First-principles data

We ran RPA on RPBE's orbitals, for r2SCAN's lowest face on ZnNi2Sr (Pmma) and found that its RPA surface energy is 0.59 J m⁻².

When Hf2Sb3Te (P4mm) is calculated with r2SCAN+rVV10, the bulk modulus B_0 is 94 GPa.

We ran HSE06 hybrid DFT on HgCuAgSiSe4 (I-4) and found that its computed VBM–CBM gap is 0.85 eV.

We ran r2SCAN+rVV10 on Fe5B6 (Cmmm) and found that its formation energy from the elements is -0.20 eV atom⁻¹.

We ran r2SCAN meta-GGA on spinel Sc2MnSe4 and found that its rigidity modulus is 24 GPa and its Young's modulus E is 63 GPa.

When the Li2TeS3(100) surface (P2_1/c) is calculated with r2SCAN meta-GGA, the ionization potential (IP) is 5.69 eV.

When Nb3ZrC (Pnma) is calculated with DFT-LDA, the V/N is 15.4 Å³ per atom.

When O-AlNbTi2 is calculated with RPBE (remark: −2.85 eV and −2.53 eV on other faces), the RPBE-calculated nitrogen adsorption energy ΔE_N* is -2.51 eV.

When GaPtNi (C2/m) is calculated with r2SCAN meta-GGA, the formation energy from the elements is -0.48 eV atom⁻¹.

We ran r2SCAN meta-GGA on a neutral Cu vacancy (VCu) in CuPtSr2 (P2_1/m) (Cu-rich growth conditions) and found that its formation enthalpy is 0.25 eV.

When Ga8PdGe3Br32 (C2/m) is calculated with HSE06 hybrid DFT, the computed VBM–CBM gap is 2.00 eV.

When Cu5Si (R32) is calculated with r2SCAN meta-GGA, the formation energy from the elements is -0.05 eV atom⁻¹.

We ran r2SCAN meta-GGA on Hf4AlN2 (Cmcm) and found that its formation energy from the elements is -1.23 eV atom⁻¹.

We ran r2SCAN+rVV10 on Pt3TiSc2 (P4/mmm) and found that its density is 11.79 g cm⁻³, its formation energy with respect to competing phases is 73 meV/atom, its atomization energy per atom is 6.42 eV atom⁻¹ and its total density of states (TDOS) at E_F is 0.71 per eV per atom.

We ran HSE06 hybrid DFT on Sn2O3 (P2_1/c) and found that its computed minimum direct energy gap is 2.61 eV.

We ran r2SCAN meta-GGA on the chalcopyrite CdGeAs2(102) surface (I-42d) and found that its surface energy σ is 0.59 J m⁻².